Computed values

When ZrV2O6F2 (space group C2/m) is calculated with r²SCAN+rVV10 (remark: without LO-TO splitting), the highest Γ-point phonon frequency is 1017 cm-1.
We ran r²SCAN on Y2ZnN2S (space group P63/mmc) and found that its net magnetic moment μ is 0.0 Bohr magnetons per atom.
When CsCl-type RhZn is calculated with r²SCAN, the phonon-limited resistivity at 300 K along the most conductive direction (r2SCAN) is 4.70 μΩ-cm, the maximum-to-minimum directional resistivity ratio from the r²SCAN functional is 1, the electrical resistivity due to phonon scattering at 77 K, calculated with Ziman's formula and the r2SCAN functional is 0.84 μΩ-cm, the r2SCAN phonon-limited TCR at 300 K is 0.35 % per K, the electron mean free time in the Drude model at 300 K is 19.6 fs and the ħω_p (r²SCAN) is 7.30 eV.
We ran derived from a calculation of effective masses (r²SCAN on HSE06+D3's structure, without spin-orbit coupling) on Sb2S2ICl (space group Pmc21) and found that its r2SCAN limited electron DOS effective mass is 1.46 m₀.
When Hf3Zr4Zn (space group P-6m2) is calculated with PBEsol, the minimum eigenvalue of the electron-phonon resistivity tensor ρ_e-ph at 300 K is 134.88 μΩ-cm, the maximum-to-minimum directional resistivity ratio is 1.04, the resistivity due to phonon scattering at 77 K, calculated with Ziman's formula is 25.81 μΩ-cm, the phonon-limited (1/ρ)(dρ/dT) at T = 300 K is 0.35 % per K, the electron mean free time in the Drude model at 300 K is 5.3 fs and the unscreened plasma energy ħω_p calculated with the PBEsol functional is 2.60 eV.
We ran r²SCAN+rVV10 on Tl2ICl (space group Fm-3m) and found that its calculated density is 7.36 g cm⁻³, its decomposition energy (negative if stable) is 39 meV/atom and its crystal binding energy relative to isolated atoms is 2.80 eV atom⁻¹.
When NbBeSi (space group P-6m2) is calculated with isotropic Eliashberg theory in PBEsol, the superconducting T_c within the isotropic approximation to Eliashberg theory is 0.4 K.
We ran r²SCAN on BaMgBi2 (space group I4/mmm) and found that its formation enthalpy is -0.8 eV atom⁻¹.